Calculated properties

amorphous 1:1:2 indium-gallium-zinc oxide, O atom (bonded to 2 Ga and 1 Zn; 2.80 Å from the defect) at an O vacancy holding two H (charge +2; as one H on metal and a hydroxyl; the missing O was bonded to 1 Ga and 2 Zn; nearest metals Ga at 1.9 Å, Zn at 2.0 Å, Zn at 2.5 Å, Ga at 3.3 Å and Zn at 3.4 Å) by HSE06 on r2SCAN geometries (remark: such values missed their lab check; a learned potential made the glass) → ¹⁷O quadrupolar coupling constant C_Q 5.42 MHz
RhCl(CO)2* → Rh(CO)2* + Cl* on Rh(211) precovered with 5.6 Cl/nm², cell cross-section 1.07 nm^2 by harmonic transition-state theory on rev-vdW-DF2 (remark: this method missed its lab check on clean surfaces' barriers; any barrier to entering the layer is left out; no saddle, and the path may rise further; may be too fast, as any rise to the separated fragments isn't counted) → log10 of the unblocked reaction probability per gas-surface encounter at 300 °C (no blocking by the layer) 0.0
beta-Ga2O3 (C2/m), Ir on Ga's site, charge +1, spin 1/2, on the Ga site with 6 O at a mean 2.00 Å, about Cs symmetry, nucleus: O with 2 Ga at 1.88 Å and 1 Ir at 1.95 Å, 1.95 Å from the atom with the most spin by r2SCAN on HSE06 geometries → e²qQ/h for ¹⁷O 4.95 MHz, net spin within the atom's Voronoi cell 0.140 electrons
4H-SiC, vanadium on the Si site paired with a C vacancy defect, 4H polytype, charge +2, spin 1/2, on the hexagonal site of C and the quasi-cubic site of Si, about Cs symmetry, nucleus: V with 3 C at 1.93 to 2.06 Å, part of the defect and with the most spin by hybrid DFT (HSE06) (remark: not checked against measurements) → CQ(⁵¹V) 5.34 MHz, EFG asymmetry parameter η 0.07
aqueous [Ce(C6H4O2)2(H2O)4]⁻, distorted dodecahedral, doublet, ligand bound by 4 phenolic O; ligand, in any protonation state: catecholate by B3LYP-D4/C-PCM with no outer waters → shortest bond length from Ce to the ligand's phenolic O 2.338 Å, longest bond length from Ce to the ligand's phenolic O 2.499 Å, r_min(Ce–O_water) 2.683 Å, maximum Ce–O distance to coordinated water 2.843 Å
Ru(acac)2(CO)2 adsorbed on Al-terminated RuAl(100) precovered with 1.9 CH3CH(CH2)CH3 per nm², 1.61 nm² cell, acac: acetylacetonate by rev-vdW-DF2 (remark: this method missed its lab check on clean surfaces) → Ead (negative = bound) -4.40 eV, adsorption energy difference from the bare surface (positive if weaker) 0.11 eV
solution-phase reaction CH3C(O)OOH + SiH2(OH)2 → CH3COOH + SiH(OH)3 (solvent: water), un-ionized molecules at 1 M in pure water, without explicit solvation by PBE0-D3(BJ)/SMD//B3LYP-D4 (remark: checked against only a few measurements) → reaction free energy at 25 °C -443.6 kJ mol⁻¹
elementary step CH3OH* → CH3* + OH* on the Ru(10-15) surface precovered by acetylacetonate (1.8 per nm²), 1.69 nm² cell, acac: acetylacetonate by rev-vdW-DF2 (remark: this method missed its lab check on clean surfaces' barriers; the barrier may be too high, as the path starts above the reactants' lowest state; the clean surface was searched harder than the layer; the clean surface's cell may differ in width) → ΔEa,app (covered − clean), with gas-phase reference states 0.31 eV
gaseous Y(SiH3)Cl2, name: dichloro(silyl)yttrium by binary-encounter-Bethe (BEB) theory on G0W0 levels//ωB97X-D3(BJ) (remark: not checked against measurements) → ⟨σ_ion v⟩ for Maxwellian electrons at kT_e = 2 eV 6e-16 m³/s, ⟨σ_ion v⟩ for Maxwellian electrons at kT_e = 3 eV 4.7e-15 m³/s, ⟨σ_ion v⟩ for Maxwellian electrons at kT_e = 5 eV 2.8e-14 m³/s, ⟨σ_ion v⟩ for Maxwellian electrons at kT_e = 10 eV 1.3e-13 m³/s
Pca2₁ ZrO2 with La on 6.25% and Nb on 6.25% of the cation sites, film constrained in plane to the (001) net of the polar phase, biaxially strained by -2%, own lowest-energy orientation, alloy modeled by one Zr28La2Nb2O64 SQS by r2SCAN+rVV10 (remark: not checked against measurements) → shortest pseudocubic lattice parameter 4.995 Å, middle pseudocubic lattice parameter 5.187 Å, longest edge of the pseudocubic cell 5.314 Å
fluorinated monoclinic HfO2(001), with 7.6 bridging F per nm², then modified (added HF: 0.9 per nm²), recoil ejection of F from the surface, kick along the outward normal to the F atom, which has 1 F-Hf bond to the surface and is outermost, 1.06 nm² cell at 0 K, one trajectory after a recoil of 8.155 eV by r2SCAN molecular dynamics (remark: the fragment may still share charge with the slab where its flight was stopped) → outward normal displacement of F at t = 58.06 fs 3.54 Å
gallium nitride (GaN), As–As defect pair (As_N–As_N), charge +1, spin 1/2, about Cs symmetry, nucleus: Ga with 3 N at 1.92 Å and 1 As at 2.34 Å, 2.34 Å from the atom with the most spin, mean of 2 alike by PBEsol on HSE06 geometries (remark: the isotropic part lacks core polarization) → isotropic hyperfine parameter a(⁶⁹Ga) 115 MHz, dipolar hyperfine coupling T(⁶⁹Ga) (A∥ = A_iso + 2T) 24.5 MHz
clean (100) surface of tungsten, one impact of a neutral 25 eV He atom, at normal incidence, lateral offsets 1.18 Å and 1.79 Å from two W atoms at the top, surface at 0 K by r2SCAN molecular dynamics (remark: one trajectory, not a mean) → kinetic energy of the remaining atoms at the end of the simulation (351 fs) 6.45 eV, potential energy change at the end of the simulation (351 fs) 7.47 eV, dissipated energy E_diss from damping that mimics the surrounding solid (end of run, 351 fs) 4.25 eV
zincblende GeSi, K on the Ge site (K_Ge) by DD-RSH-CAM (remark: not converged with the cell's size) → acceptor level (0/-) above Ev 0.65 eV, acceptor level (0/-) below Ec 0.36 eV
low-density amorphous InGaZnO4 (5.24 g/cm³), In atom (with a share of the trapped electrons; neighbours O at 2.16, 2.29, 2.30 and 2.50 Å; nearest metal In at 2.84 Å; 1.77 Å from the defect) at an O vacancy holding one H (charge -1; as H on metal; the missing O was bonded to 2 In and 1 Zn; nearest metals In at 1.5 Å, In at 1.8 Å, Zn at 2.1 Å, Ga at 3.3 Å and Zn at 3.5 Å) by LAK ΔSCF on r2SCAN geometries (remark: not checked against measurements; a learned potential made the glass; it may ionize in a larger cell; metals trap two of the electrons, and in HSE06 such forms are almost never as stable as charge +1; without the cell's charged background, about 0.2 eV higher per unit of positive charge) → In 3d chemical shift in binding energy, referenced to the average of all In sites in the defect-free film -0.20 eV
TaCl5(ads) → TaCl4(ads) + Cl(ads) on Al3Ta(110) (Al termination, H precoverage 17.2 nm⁻²), cell cross-section 1.4 nm^2 by optB88-vdW//rev-vdW-DF2 (remark: the same calculation in rev-vdW-DF2 missed its lab check on clean surfaces' barriers; the surface itself rearranges; it may split as it lands; the search may have missed a lower arrangement of the layer; may include a further rebuilding of the surface) → intrinsic activation energy of the surface step, from the adsorbed reactant 0.09 eV
H/Si(111) (initially one H atop each surface Si) with 5.2 × 10¹⁴ cm⁻² of the H replaced by I, recoil ejection of SiI from the surface, SiI group with 3 Si–Si bonds to the solid and its Si at 2.45 Å below the outermost atom, launched as a whole with 29.17 eV along the outward normal, 1.15 nm² surface cell, T = 0 K, single trajectory by r2SCAN molecular dynamics → potential energy gain after 8.77 fs 0.82 eV, potential energy gain after 17.8 fs 2.52 eV, potential energy gain after 26.93 fs 4.05 eV, potential energy gain after 36.19 fs 5.11 eV, potential energy gain after 45.59 fs 5.90 eV, potential energy gain after 55.16 fs 6.67 eV
hydroxylated monoclinic ZrO2(001), with 7.5 bridging OH per nm², N atom (in C7H12HfNO; bonded to 2 C and Hf; accepting an H bond from O) of the adsorbed product of the step O-Hf(C5H5)(NMe2)2* + H2O → O-Hf(C5H5)(NMe2)(OH)* + HNMe2 (earlier: HfCp(NMe2)3 binds at O-H and loses NMe2 as HNMe2), coverage 0.93 per nm² by HSE06 ΔSCF on r2SCAN+rVV10 geometries (remark: its lab check passed, but had no case like this; the product may have lower forms) → BE(N 1s) relative to E_vac of the surface prior to adsorption (single-line experimental calibration) 402.39 eV
a-Ga-Zn-O (cation ratio Ga:Zn = 1:2), O atom (neighbours Zn at 1.80 Å (which has 3 O), Ga at 1.89 Å (4 O), Zn at 1.99 Å (5 O), Zn at 2.16 Å (4 O); 3.59 Å from the defect) at an O vacancy (charge +2; the missing O was bonded to 1 Ga and 3 Zn; nearest metals Zn at 2.5 Å, Zn at 2.7 Å, Zn at 2.8 Å, Zn at 2.9 Å and Ga at 3.0 Å) by HSE06 ΔSCF on r2SCAN geometries (remark: not checked against measurements; a learned potential made the glass; includes a lasting rearrangement of the glass; without the cell's charged background, about 0.2 eV higher per unit of positive charge) → O 1s chemical shift in binding energy, referenced to the average of all O sites in the defect-free film -0.01 eV
interstitial carbon close to the interface of Al2O3 with the (0001) face of 4H-SiC, 0.7 Å into the amorphous Al2O3 from interface 1, the Si face, (0001), of 4H-SiC against Al2O3, bonded to 1 C + 3 Si at charge +2, bonded to 4 Si at charge -2 by TASK (remark: one site in one model; a metastable level in HSE06; includes a wider rearrangement of the stack; the defect moves or rebonds away from this site; not converged with the cell's size; the same calculation in HSE06 missed its lab check) → (0/-1) charge transition level above the VBM of 4H-SiC 1.41 eV, (-1/-2) charge transition level above the VBM of 4H-SiC 0.69 eV
β-Ga2O3 (C2/m) with Ta on 2.5% of the Ga sites (9.5×10²⁰ cm⁻³), periodic array of neutral dopants, site beside 6 O, at the undoped r2SCAN lattice, site symmetry m, no spin-orbit coupling by LAK on r2SCAN geometries (remark: not checked against measurements; one dopant per cell can't show mixed charge states) → free-electron-to-donor ratio n/ND 1
gaseous GaH3(SMe2), name: (dimethyl sulfide)trihydridogallium by G0W0@ωB97X-D3(BJ)//ωB97X-D3(BJ) (remark: not checked against measurements) → BE of occupied level 8 (levels counted from the highest, degeneracies grouped) 16.2 eV, BE of occupied level 9 (levels counted from the highest, degeneracies grouped) 16.5 eV, BE of occupied level 10 (levels counted from the highest, degeneracies grouped) 20.6 eV, BE of occupied level 11 (levels counted from the highest, degeneracies grouped) 23.7 eV, BE of occupied level 12 (levels counted from the highest, degeneracies grouped) 24.9 eV, BE of occupied level 13 (levels counted from the highest, degeneracies grouped) 26.1 eV
aluminum nitride (AlN), Cr on the Al site (Cr_Al), defect conc. 1E20/cm³, zero charge, 3 unpaired e⁻ by r2SCAN + T-matrix and Boltzmann transport (remark: this method missed its lab check; leaves out scattering by the defect's spin or reorientation) → average inverse phonon lifetime due to defects at 2 THz 2.1 ns⁻¹, average inverse phonon lifetime due to defects at 3 THz 19 ns⁻¹, average inverse phonon lifetime due to defects at 4 THz 130 ns⁻¹, average inverse phonon lifetime due to defects at 6 THz 160 ns⁻¹, average inverse phonon lifetime due to defects at 8 THz 82 ns⁻¹, average inverse phonon lifetime due to defects at 12 THz 64 ns⁻¹
bare GaAs(110), C atom (bonded to H, O and 2 C) of intact adsorbed AlMe2(OiPr), coverage 0.74 per nm² by r2SCAN+rVV10 → r(C-H) 1.09 Å, r(C-O) 1.48 Å, d_min(C–C) 1.51 Å, largest bonded C–C distance 1.52 Å, z coordinate relative to the highest non-hydrogen atom of the slab without adsorbate 2.5 Å
supported Ti cluster (6 atoms) on clean TiO2(110) in the rutile structure, most stable 3D or vertical isomer by r2SCAN+rVV10 (remark: depends on the slab's thickness) → closest Ti···Ti contact within the cluster 2.57 Å, shortest distance to a surface O atom 1.84 Å, overall charge state of the cluster from Bader charge analysis 5.12 e, sum of the Hirshfeld spin moments of the cluster atoms 3.3 μB, E_adh (vs. isolated cluster at its as-adsorbed geometry, positive if bound) 18.00 eV
hexagonal La2O3 (P-3m1), Ge on La's site next to Si on La's site, charge -1, spin 1/2, about C1 symmetry, nucleus: La with 7 O at 2.39 to 2.88 Å, 3.48 Å from the atom with the most spin by r2SCAN on HSE06 geometries (remark: this charge is never the stable one; the isotropic part lacks core polarization) → isotropic part of the ¹³⁹La hyperfine tensor 69.4 MHz, anisotropic ¹³⁹La hyperfine coupling constant b (A∥ = a + 2b) 12.8 MHz
pristine (0001) facet of β-phase Si3N4, N atom (bonded to 2 C and Si, and to Si of the surface; one of 2 alike) of intact adsorbed SiH(NMe2)3, surface coverage 0.67 nm⁻² by PBEsol ΔSCF on r2SCAN+rVV10 geometries (remark: not checked against measurements; the surface is metastable, as it has a lower form; at best metastable, as a reacted form is lower) → N 1s XPS chemical shift vs. gas-phase SiH[N(CH3)2]3 (N bonded to 2 C and Si) 2.00 eV
bare Ag(111) substrate, ordered monolayer of the phosphonic acid C6H2F5O3P (R-PO(OH)2 → RPO3H* + ½ H2, R = pentafluorophenyl), 2-molecule cell, 3.47 molecules/nm² by rev-vdW-DF2 (remark: not checked against measurements) → per-molecule reaction energy ΔEr (from the uncoated surface and gaseous reactant, ΔEr < 0 favorable) -1.46 eV, monolayer formation energy per unit area from the uncoated surface and the gas (negative if favourable) -5.1 eV/nm², bare-surface work function Φ0 4.78 eV
α-In2Se3-type monolayer of Al2S2Se (S-Al-S-Al-Se from the bottom), polarization-flipped form with the fourfold metal on top, at the lattice of the polar form with the fourfold metal at the bottom by HSE06 on r2SCAN+rVV10 geometries (remark: not checked against measurements) → total energy referenced to the polar state 58.20 meV per 5-atom cell, vacuum-to-vacuum electrostatic potential step (top minus bottom) 2.301 V
adsorbate-free Mo(110), N atom (bonded to 3 C and Al) of intact adsorbed AlH3(NMe3), surface coverage 0.89 nm⁻² by RPBE ΔSCF on r2SCAN+rVV10 geometries (remark: not checked against measurements; at best metastable, as a reacted form is lower; the hole is probably overscreened in this small cell) → core-level N 1s binding-energy shift (relative to N bonded to 3 C and Al in gaseous AlH3(NMe3), after adding the adsorbate-free surface's work function) 0.04 eV
reaction TiCpCl3* → Ti(cyclo[CCHCHCHCH])Cl3* + H* on Si-terminated C54-TiSi2(111) precovered with 17.6 Ti per nm², cell cross-section 1.36 nm^2 by rev-vdW-DF2 (remark: this method missed its lab check on clean surfaces' barriers; only an estimate, as no saddle converged; it binds differently on the clean surface; further bonds break past the saddle) → ΔEa,app (covered − clean), with gas-phase reference states -4.44 eV
tetragonal titanium aluminum nitride (TiAlN2) (No. 141), I trapped at a vacancy of N, I, neighbours 3×Al, 3×Ti, 10×N, cost of the vacancy included, I extracted from HI liberating H2, removed N returned to the pure element by r2SCAN+rVV10 on rescaled r2SCAN geometries (remark: not checked against measurements; the small cell strains the trapped impurity, raising its energy) → heat of solution without zero-point correction 12.87 eV, solution energy including r2SCAN zero-point energy 12.90 eV